When a Zn atom (bonded to 4 O; 3.59 Å from the defect) at an O vacancy holding two H (charge 0; as two H on metals; the missing O was bonded to 4 In; nearest metals In at 1.9 Å, In at 2.2 Å, In at 2.4 Å, In at 2.4 Å and Ga at 3.4 Å) in amorphous In-Ga-Zn oxide (In:Ga:Zn = 3:1:2) is calculated with HSE06 on r2SCAN geometries (remark: such values missed their lab check; a learned potential made the glass), the ⁶⁷Zn quadrupolar coupling constant C_Q is -27.7 MHz.

When a Zn atom (bonded to 3 O; to 4 O without the defect; 2.48 Å from the defect) at an O vacancy holding two H (charge +2; as one H on metal and a hydroxyl; the missing O was bonded to 1 In, 1 Ga and 1 Zn; nearest metals In at 2.0 Å, Ga at 2.0 Å, Zn at 2.5 Å, Zn at 2.9 Å and Ga at 2.9 Å) in InGaZnO₄ (amorphous, quench rate = 3 K/ps) is calculated with r²SCAN (remark: such values missed their lab check; a learned potential made the glass), the ⁶⁷Zn quadrupolar coupling constant C_Q is 58.8 MHz and the EFG asymmetry parameter η is 0.27.

When a Zn atom (bonded to 4 O at 1.93 to 2.13 Å) in amorphous In-Zn mixed oxide with a molar In-to-Zn ratio of 1:5 (defect-free, quenched sample 1) is calculated with HSE06 on r2SCAN geometries (remark: such values missed their lab check; a learned potential made the glass), the ⁶⁷Zn quadrupolar coupling constant C_Q is -21.6 MHz.

We ran r2SCAN with semicore states on a Zn atom (bonded to 4 O at 1.90 to 2.11 Å) in amorphous InGaZnO_x (In/Ga/Zn molar ratio 1/1/2) (defect-free, quenched sample 2) (remark: such values missed their lab check; a learned potential made the glass) and found that its ⁶⁷Zn quadrupolar coupling constant C_Q is 40.7 MHz.

We ran r2SCAN with semicore states on a Zn atom (bonded to 6 O at 1.95 to 2.46 Å) in amorphous In-Ga-Zn oxide (In:Ga:Zn = 2:1:2) (defect-free, quenched sample 4) (remark: such values missed their lab check; a learned potential made the glass) and found that its ⁶⁷Zn quadrupolar coupling constant C_Q is -26.6 MHz.

We ran HSE06 on r2SCAN geometries on a Zn atom (bonded to 4 O at 1.94 to 2.02 Å) in amorphous InGaZnO_x (In/Ga/Zn molar ratio 2/1/3) (defect-free, quenched sample 1) (remark: such values missed their lab check; a learned potential made the glass; the sign means little, as η is near 1) and found that its ⁶⁷Zn quadrupolar coupling constant C_Q is -13.8 MHz.

We ran r²SCAN on a Zn atom (bonded to 3 O; 2.64 Å from the defect) at interstitial H (charge +1; as a hydroxyl; nearest metals Zn at 2.4 Å, Ga at 2.5 Å, Zn at 2.6 Å, Zn at 2.8 Å and Zn at 2.9 Å) in amorphous In-Ga-Zn oxide (In:Ga:Zn = 1:3:6) (remark: such values missed their lab check; a learned potential made the glass) and found that its ⁶⁷Zn quadrupolar coupling constant C_Q is 57.6 MHz and its EFG asymmetry parameter η is 0.12.

When a Zn atom (bonded to 4 O at 1.92 to 2.13 Å) in amorphous In-Ga-Zn oxide (In:Ga:Zn = 2:1:1) (defect-free, quenched sample 6) is calculated with LAK on r2SCAN geometries (remark: such values missed their lab check; a learned potential made the glass; the sign means little, as η is near 1), the ⁶⁷Zn quadrupolar coupling constant C_Q is 27.2 MHz.

When a Zn atom (bonded to 4 O at 1.97 to 2.06 Å) in amorphous In-Zn oxide (In:Zn = 1:1) (defect-free, quenched sample 1) is calculated with HSE06 on r2SCAN geometries (remark: such values missed their lab check; a learned potential made the glass), the ⁶⁷Zn quadrupolar coupling constant C_Q is 19.9 MHz.

When a Zn atom (bonded to 4 O; 3.84 Å from the defect) (the lower in coupling of 2 such) at an O vacancy holding two H (charge +2; as one H on metal and a hydroxyl; the missing O was bonded to 4 Zn; nearest metals Zn at 2.1 Å, Zn at 2.2 Å, Zn at 2.3 Å, Zn at 2.8 Å and Zn at 3.7 Å) in amorphous Ga-Zn mixed oxide with a molar Ga-to-Zn ratio of 1:5 is calculated with r²SCAN (remark: such values missed their lab check; a learned potential made the glass), the ⁶⁷Zn quadrupolar coupling constant C_Q is -26.1 MHz and the EFG asymmetry parameter η is 0.69.

When a Zn atom (bonded to 5 O; 3.53 Å from the defect) at an O vacancy (charge 0; the missing O was bonded to 1 In and 3 Ga; nearest metals In at 1.8 Å, Ga at 2.0 Å, Ga at 2.3 Å, Ga at 2.3 Å and Zn at 3.5 Å) in amorphous In-Ga-Zn oxide (In:Ga:Zn = 2:3:1) is calculated with HSE06 on r2SCAN geometries (remark: such values missed their lab check; a learned potential made the glass; the sign means little, as η is near 1), the ⁶⁷Zn quadrupolar coupling constant C_Q is -20.3 MHz.

We ran HSE06 on r2SCAN geometries on a Zn atom (bonded to 4 O; to 5 O without the defect; 2.10 Å from the defect) at an O vacancy holding two H (charge +2; as one H on metal and a hydroxyl; the missing O was bonded to 3 In and 1 Zn; nearest metals In at 2.0 Å, Zn at 2.1 Å, In at 2.3 Å, In at 2.7 Å and Ga at 3.1 Å) in amorphous InGaZnO_x (In/Ga/Zn molar ratio 4/2/3) (remark: such values missed their lab check; a learned potential made the glass) and found that its ⁶⁷Zn quadrupolar coupling constant C_Q is -29.9 MHz.